When a surface Ge atom (bonded to 3 Ge, and to Zn of the adsorbate; 0.4 Å below the adsorbate-free surface's top heavy atom; one of 2 alike) beside the adsorbed product of the step ZnEt* → Zn* + Et* (earlier: ZnEt2 dissociates at its bond to Et) on clean Ge(100)-p(2×2) surface with asymmetric dimers (surface concentration Γ = 0.78 nm⁻²) is calculated with HSE06 ΔSCF on r²SCAN+rVV10 geometries (remark: its lab check passed, but had no case like this; a 3p hole stands in for the 3d one; the product may have lower forms), the core-level Ge 3d5/2 binding energy (from the vacuum level of the adsorbate-free surface, calibrated to one measured line) is 33.64 eV and the core-level Ge 3d5/2 binding-energy shift (relative to the substrate's own line) is -0.18 eV. We ran r²SCAN ΔSCF on r²SCAN+rVV10 geometries on a surface Ge atom (bonded to H and 2 Ge, and to S of the adsorbate; 0.1 Å above the adsorbate-free surface's top heavy atom) beside adsorbed atomic S on Si0.5Ge0.5(100)-(2×1) slab whose dimer atoms each carry one H (surface concentration Γ = 0.82 nm⁻²) (remark: its lab check passed, but had no case like this; one random arrangement of the alloy; a 3p hole stands in for the 3d one; a bond of the surface opens) and found that its core-level Ge 3d5/2 binding energy (from the vacuum level of the adsorbate-free surface, calibrated to one measured line) is 34.35 eV, its core-level Ge 3d5/2 binding-energy shift (relative to the substrate's own line) is 0.72 eV, its initial-state part of the Ge 3d5/2 shift (relative to the substrate's own line) is 0.39 eV and its final-state (screening) part of the Ge 3d5/2 shift (relative to the substrate's own line) is 0.33 eV.